Simulation summary

monoclinic Si15As11 (No. 10), (001) slab / r²SCAN / surface energy 0.3 J/m²
SrBrF5 (P-1), (10-1) surface / r²SCAN / surface energy 0.2 J/m²
cubic Rh2Zr2O7 (No. 227), (211) slab / r²SCAN / surface energy 2.0 J/m²
tetragonal ReRu2Al3Ge2 (No. 99), (103) slab / r²SCAN / surface energy 2.1 J/m²
AlB2-type ScB2 (P6/mmm), (10-12) surface / r²SCAN / surface energy 3.1 J/m²
monoclinic MoTc4Si3 (No. 12), (101) slab / r²SCAN / surface energy 2.3 J/m²
tetragonal ordered Mg0.25Zn0.75Se (No. 121), (102) slab / r2SCAN+rVV10 / surface energy 0.6 J/m²
tetragonal AgInSiSe4 (No. 82), (101) slab / r2SCAN+rVV10 / surface energy 0.5 J/m²
cubic LiMg6AlO8 (No. 225), (211) slab / r2SCAN+rVV10 / surface energy 2.9 J/m²
Mg2ZnSe6 (P21/c), (10-1) surface / r2SCAN+rVV10 / surface energy 0.6 J/m²
orthorhombic ordered Cd0.5Zn0.5O (No. 26), (010) slab / r²SCAN / surface energy 1.0 J/m²
orthorhombic Hf2TiIr3Zn3 (No. 63), (001) slab / r²SCAN / surface energy 1.9 J/m²